Computed values

An O atom (bonded to 3 Ga; to 3 Ga and 1 Zn without the defect; 2.11 Å from the defect) at interstitial H (charge -1; as a hydroxyl; nearest metals Zn at 2.3 Å, Ga at 2.3 Å, In at 2.5 Å, Ga at 2.8 Å and Ga at 3.0 Å) in amorphous indium gallium zinc oxide with an atomic ratio of In:Ga:Zn = 1:4:1 was studied in LAK on r2SCAN geometries (remark: such values missed their lab check; a learned potential made the glass; metals trap two of the electrons, and in HSE06 such forms are almost never as stable as charge +1), where its quadrupole coupling C_Q of ¹⁷O equals 4.22 MHz.
Within r2SCAN+rVV10, the band of the bend of OH bonded to Al and Si (the higher in wavenumber of 2 such; one mode per cell) at the reacting site after the step O-SiMe3* + AlMe3 → O-AlMe2* + SiMe4 (earlier: SiMe3(NMe2) binds at O-H and loses NMe2 as HNMe2) on alpha-cristobalite SiO2 (101) surface carrying 4.9 × 10¹⁴ single silanols/cm² (A_cell = 1.6 nm²) (remark: not checked against measurements; the product may have lower forms) is found to have an infrared intensity (per cell, field normal to the surface) of 120 km/mol.
Within DFT (PBEsol), the band of the antisymmetric Si-N stretch of N bonded to Hf and three Si (the higher in wavenumber of 2 such; 2 modes per cell) at the reacting site after the step N-H* + HfCl4 → N-HfCl3* + HCl on Si3N4 (amorphous, surface NH2: 4.3 nm⁻², surface NH: 4.3 nm⁻²) (A_cell = 1.2 nm²) (remark: such values missed their lab check in r2SCAN+rVV10; one small patch, and a learned potential made the glass; the product may have lower forms) is found to have a harmonic wavenumber (intensity-weighted mean) of 849 cm-1.
The Si interstitial in AlSb (space group F-43m) (charge +2, defect conc. 1E20 cm-3, w/o free-carrier scattering) was studied in PBEsol (partly with r2SCAN force constants) + T-matrix and Boltzmann transport (remark: the same calculation in r2SCAN missed its lab check on dopants that give free carriers; the defect's scattering is probably a little low), where its lattice thermal conductivity at 300 K (with only the defect's force-constant change, as if it had no mass) equals 25.0 W/(m K).
Within r2SCAN ΔSCF on r2SCAN+rVV10 geometries, a surface Co atom (bonded to 9 Co, and to N of the adsorbate; 0.2 Å above the adsorbate-free surface's top heavy atom) beside intact adsorbed NH3 on bare Co(0001) (coverage 1.19 per nm²) (remark: about the mean of a spin-split line) is found to have a core-level Co 2p3/2 binding-energy shift (relative to the substrate's own line) of -0.08 eV, an initial-state part of the Co 2p3/2 shift (relative to the substrate's own line) of -0.16 eV and a final-state (screening) part of the Co 2p3/2 shift (relative to the substrate's own line) of 0.08 eV.
Within r2SCAN+rVV10, the etch step (*Si)(*SiH)2Si• + XeF2(g) → (*Si)(*SiH)2SiF + XeF(g) (the dangling bond taking F from XeF2) on Si(110) surface with each topmost Si atom bonded to one H atom (1.25 nm² slab model) (remark: this method missed its lab check on barriers; a barrierless path may exist; semilocal DFT tends to lower or remove radicals' barriers) is found to have an activation barrier (from the adsorbed state) of 0.02 eV and a transition-state energy (relative to the separated reactants) of -0.28 eV.
P on Si's site next to a vacancy of Si in HfSiO4 (space group I41/amd) (charge -3, C1 symmetry, local vibrational mode: the only one) was studied in HSE06 at r2SCAN's lattice (remark: its lab check passed, but had no case like this; the structure may be metastable in r2SCAN; may lie within the host's longitudinal optical band), where its harmonic wavenumber equals 1166 cm-1.
Si–N bond rupture upon H3PO4 attack on the silicon nitride model compound SiF3-NHSiH3 in aqueous media (1 M etchant, 4 more waters treated explicitly, associative channel) was studied in r2SCAN-D4/SMD//B3LYP-D4 (remark: this method missed its lab check; another path, with a much lower barrier, may be taken instead; ωB97M-V's Si-N barriers are far below those from measured etch rates), where its Gibbs energy barrier at 25 °C (largest rise from the reactants or any minimum reached first) equals 40.7 kJ/mol and its log10 of the Eyring rate per bond in s⁻¹ (25 °C, 1 mol/L of etchant) equals 5.7.
Within r2SCAN on r2SCAN+rVV10 geometries, a C atom (in C11H19O2; bonded to O and 2 C; one of 2 alike) of reacted 2,2,6,6-tetramethyl-3,5-heptanedione (enol) (split into C11H19O2 (on Mo) and H (on O)) on Mo(110), with half a layer of O in threefold hollows (2×1) (coverage 0.55 per nm²) (remark: other products may be lower) is found to have a Bader charge of C (ground state) of 0.67 e, a Bader charge of C (with the core hole, counting its charge) of -0.47 e and an adsorbate's gain of Bader electrons with the core hole (which overstates the charge transfer) of 1.06.
Within HISS, Ga on the Zn site complexed with an In monovacancy in InGaZnO4 (space group P2/m) (ordered-cation cell, In site, coordination number 6 (O), d_avg = 2.19 Å, M = 1 μB (q = -1), M = 0 μB (q = -2)) (remark: such values missed their lab check) is found to have a relaxation energy (charge -1, from the geometry of charge -2) of 1.27 eV, a Huang Rhys factor (charge -1, from the geometry of charge -2) of 40, an effective phonon energy (charge -1, along the -1/-2 configuration coordinate) of 28 meV, a relaxation energy (charge -2, from the geometry of charge -1) of 1.38 eV, a Huang Rhys factor (charge -2, from the geometry of charge -1) of 37 and an effective phonon energy (charge -2, along the -1/-2 configuration coordinate) of 33 meV.
Within r2SCAN+rVV10 on rev-vdW-DF2 geometries, an ordered monolayer of the alcohol C4H10O (R-OH → RO* + H*, R = butyl, H* on a surface anion) on uncoated AlN(10-10) substrate (surface density 2.59 molecules per nm², 2 in each cell) (remark: this kind of calculation missed its lab check; such changes were mostly too negative) is found to have a change in work function on coating (the step in the vacuum level, with no band bending) of -1.13 eV.
an isolated nickel adatom on the (0001) surface of ruthenium subjected to 3% tensile biaxial strain was studied in r2SCAN+rVV10, where its distance to the nearest Ru atom (at its lowest site) equals 2.35 Å, its height above the clean surface's outermost atom (at its lowest site) equals 1.58 Å, its Bader charge (at its lowest site) equals -0.01 e and its magnitude of its Hirshfeld spin moment (at its lowest site) equals 0.49 μB.
The reaction Si-O + CH3OH → Si-OCH3 + H-O of one molecule with one Si-O bond in methylated silica glass (SiCOH) with three Si atoms per methyl group (simulation cell Si30C10O55H30) (one bond selected for low ETS, r = 1.62 Å, CN(attacked Si) = 4 O, CN(leaving O) = 2 Si, θ(Si–O–Si) = 122°) was studied in r2SCAN on r2SCAN+rVV10 geometries (remark: barely checked against measurements; the glass is a bond-switching model; probably about 0.2 eV too low, to judge by coupled cluster on molecules; a higher saddle may lie on the way), where its transition-state energy (relative to the free gas and the empty glass) equals 0.75 eV and its activation barrier (from the molecule's lowest state beside the bond) equals 1.08 eV.
H at an interstitial site in amorphous In-Ga-Sn oxide (In:Ga:Sn = 4:1:1 at. ratio) was studied in r2SCAN meta-GGA (remark: a learned potential made the glass; not checked against measurements; in r2SCAN it would probably ionise first at most sites), where its standard deviation over sites of the lowest single-hop barrier (charge -1, H moves among the metals) equals 0.39 eV.
A Si-for-Al substitution complexed with a Si-for-Al substitution in alpha-Al2O3 (most favourable atomic arrangement for each defect charge) was studied in DD-r2SCAN (remark: the pair may not be bound; not checked against measurements), where its transition level above valence band (+2/-2) equals 7.78 eV, its pressure coefficient of the transition level's height above the valence band (+2/-2) equals 39 meV/GPa and its pressure coefficient of the transition level's depth below the conduction band (+2/-2) equals 11 meV/GPa.
adsorbed CO2 on bare Cu(100) (0.99 intact molecules per nm²) was studied in vdW-DF2 (remark: the same calculation in r2SCAN+rVV10 missed its lab check), where its adsorption energy (negative if bound) equals -0.15 eV.
the reaction CH3CHNH* → CH3CNH* + H* on Pt(111) was studied in rev-vdW-DF2 (remark: not checked against measurements), where its reaction energy (each species adsorbed separately) equals -0.40 eV.
Within transition-state theory on r2SCAN+rVV10, the etch step (*Si)2SiCl2 + HCl(g) → (*Si)SiCl3 + *SiH (HCl breaking the Si-Si back bond; once the site has reacted with 1 HCl) on Cl-terminated Si0.5Ge0.5(100)-(2×1) with one Cl per dimer atom (reacting Si initially bonded to two Cl (2.06, 2.07 Å) and two Si (2.36, 2.38 Å), breaking the 2.38 Å bond, cell area 1.22 nm²) (remark: this method missed its lab check on barriers; includes the strain of a crowded layer; one random arrangement of the alloy; other bonds change too) is found to have a log10 of the rate of crossing the barrier in s⁻¹ (from the gas at 1 Torr, per free site, 25 °C) of -22.4, a log10 of the rate of crossing the barrier in s⁻¹ (from the gas at 1 Torr, per free site, 250 °C) of -11.8, a log10 of the rate of crossing the barrier in s⁻¹ (from the gas at 1 Torr, per free site, 600 °C) of -6.0, a log10 of the rate constant of crossing the barrier in s⁻¹ (from the adsorbed state, 25 °C) of -17.0 and a log10 of the rate constant of crossing the barrier in s⁻¹ (from the adsorbed state, 250 °C) of -5.4.
Within r2SCAN+rVV10//rev-vdW-DF2, SiH2I2(ads) → SiH2I(ads) + I(ads) on tetragonal WSi2(112) (Si termination, Si precoverage 14.5 nm⁻²) (lateral cell area: 1.24 nm²) (remark: the same calculation in rev-vdW-DF2 missed its lab check on clean surfaces' barriers; the barrier may be far too high, as the path may not begin at the reactant's lowest pose; the search may have missed a lower arrangement of the layer) is found to have an energy of the transition state relative to the gas-phase reactant of -0.45 eV and an energy of the transition state less that on the clean surface, both relative to the gas of -0.02 eV.
Ge on Cd's site in zinc-blende CdTe (space group F-43m) (charge 0, atom: Te with 3 Cd at 2.84 Å and 1 Ge at 2.89 Å, 2.9 Å from the defect) was studied in r2SCAN meta-GGA, where its Bader charge of Te (ground state) equals -0.58 e and its change in the Bader charge of Te (from the perfect crystal) equals 0.02 e.
Within PW6B95-D3(BJ)//ωB97X-D3(BJ), the pre-reaction complex of the gas-phase ligand exchange TiH3I + BH3 → TiH4 + BH2I (multiplicity: singlet) (remark: not checked against measurements) is found to have an enthalpy at 298 K relative to the separated reactants of -256.2 kJ/mol.
A Zn atom (bonded to 4 O of the surface) of the adsorbed product of the step O-H* + O-ZnEt* → (O)2Zn* + C2H6 (earlier: ZnEt2 binds at O-H and loses Et as C2H6) on OH-terminated β-Ga2O3(010) with 5.8 terminal and 5.8 bridging hydroxyls per nm² (θ = 0.73 nm⁻²) was studied in HSE06 ΔSCF on r2SCAN+rVV10 geometries (remark: not checked against measurements; the product may have lower forms), where its core-level Zn 2p3/2 binding-energy shift (relative to Zn bonded to 2 C in gaseous ZnEt2) equals -1.21 eV.
Within binary-encounter-Bethe (BEB) theory on G0W0 levels//ωB97X-D3(BJ), gaseous SeMeCl (name: chloro(methyl)selenium) (remark: not checked against measurements) is found to have an electron-impact ionization rate coefficient (Maxwellian electrons, kT = 2 eV) of 4.4e-16 m³/s, an electron-impact ionization rate coefficient (Maxwellian electrons, kT = 3 eV) of 3.1e-15 m³/s, an electron-impact ionization rate coefficient (Maxwellian electrons, kT = 5 eV) of 1.8e-14 m³/s and an electron-impact ionization rate coefficient (Maxwellian electrons, kT = 10 eV) of 8.7e-14 m³/s.
The recoil ejection of O from the surface of rearranged form of bare monoclinic HfO2(001) (kick along the outward normal to the O atom, which has 4 O-Hf bonds to the surface and lies 2.13 Å below the highest atom, 1.06 nm² cell at 0 K, one trajectory after a recoil of 13.89 eV) was studied in r2SCAN molecular dynamics, where its gain in potential energy (at 39.92 fs) equals 9.88 eV, its gain in potential energy (at 50.64 fs) equals 10.90 eV, its gain in potential energy (at 63.73 fs) equals 11.47 eV and its gain in potential energy (at 79.03 fs) equals 11.52 eV.
the aqueous cleavage of the Ge-Ge bond of GeH2(GeH3)-GeH3 (a cluster model of germanium) by OH⁻ (no further explicit waters, etchant at 1 mol/L, associative path) was studied in ωB97M-V/C-PCM//B3LYP-D4 (remark: this method missed its lab check; the change with temperature is unreliable; with so few waters the barrier may be far off; ωB97M-V's barriers for Ge and SiGe are far above those from measured etch rates), where its log10 of the Eyring rate per bond in s⁻¹ (80 °C, 1 mol/L of etchant) equals 5.3.
Within LC-ωPBE-D3(BJ)/SMD//B3LYP-D4, the aqueous cleavage of the Ge-Si bond of GeH2-Si on an edge of a ten-atom cage cut from silicon and capped with H, as on a (100) face, with Si elsewhere (a cluster model of SiGe) by OH⁻ (3 further explicit waters, etchant at 1 mol/L, direct path with no adduct) (remark: this method missed its lab check; no saddle was found, so a constrained structure stands in for it) is found to have a Gibbs energy of the first transition state relative to the separated reactants (Ge-O forms, Ge-Si breaks and H transfer, 25 °C) of 124.5 kJ/mol.
Within ωB97M-V/SMD//B3LYP-D4, the aqueous cleavage of the Si-O bond of Si-OH at a corner of the cage Si4O6, whose other corners bear H (a cluster model of SiO2) by HF (1 M etchant, 3 more waters treated explicitly, associative channel) (remark: this method missed its lab check) is found to have an electronic energy of the reactant complex relative to the separated reactants of -34.5 kJ/mol and an electronic energy of the third transition state relative to the separated reactants (Si-O breaks) of -24.2 kJ/mol.
An H atom (neighbours Ga at 1.70 Å (which has 3 O), Zn at 1.72 Å (3 O); nearest O at 2.73 and 2.73 Å) at an O vacancy holding one H (charge +1; as H on metal; the missing O was bonded to 1 Ga and 2 Zn; nearest metals Zn at 1.8 Å, Ga at 1.8 Å, Ga at 2.8 Å, Zn at 2.9 Å and Zn at 3.4 Å) in amorphous indium gallium zinc oxide with an atomic ratio of In:Ga:Zn = 1:3:6 was studied in HSE06 on r2SCAN geometries (remark: such values missed their lab check, which had only other elements; a learned potential made the glass), where its quadrupole coupling C_Q of ²H equals 0.085 MHz and its field-gradient asymmetry η equals 0.08.
an unsupported (001) nanosheet comprising 6 cationic layers of m-Hf0.5Zr0.5O2 (P21/c) (Hf–Zr plane-alternated film, 2×1 periodicity, bare, 1 Ba_Hf and 1 V_O per cell of area 53 Å², dopants in the middle layers) was studied in r2SCAN on r2SCAN+rVV10 geometries (remark: not checked against measurements; its sign can depend on which middle layer the dopants took), where its change on doping in the vacuum-level step (face with the higher vacuum level before doping minus face with the lower vacuum level before doping) equals -0.60 eV.
Within HSE06 hybrid DFT, Cu on Ge's site in diamond-cubic Ge (space group Fd-3m) (at the measured lattice, charge -1, spin 1, about C3v symmetry, nucleus: Ge with 4 Ge at 2.44 to 2.45 Å, 3.96 Å from the atom with the most spin, mean of 3 alike) (remark: the ground state is unsure; probably depends on the cell's size; sensitive to the k-mesh; the isotropic part lacks core polarization) is found to have an isotropic ⁷³Ge hyperfine coupling a of -2.00 MHz and an axial ⁷³Ge hyperfine coupling b (A∥ = a + 2b) of -0.56 MHz.
The reaction Ge(HCOO)3* + HCOOH(g) → Ge(HCOO)4* + H* (on O) at a top Ge atom (originally bonded to 5 O) on GeO2 (rutile, P4₂/mnm, clean (110) surface) (A = 1.43 nm² per surface cell) was studied in rev-vdW-DF2//r2SCAN+rVV10 (remark: not checked against measurements; a state may be metastable; sensitive to the slab's thickness), where its reaction energy of the ligand's uptake equals -0.35 eV.
A Hf-for-La substitution in A-La2O3 (charge +1, on the O site with 4 La at 2.37 to 2.45 Å, atom: O with 4 La at 2.30 to 2.57 Å and 3 O at 2.85 to 2.87 Å, part of the defect) was studied in r2SCAN meta-GGA, where its Bader charge of O (ground state) equals -1.35 e.